Computed values

With SOGGA11, we obtain for Cd2Hg4Se5S (P1) a mixing energy relative to CdHg2Se3 and CdHg2S3 in the Cc structure of 2.990 meV per atom.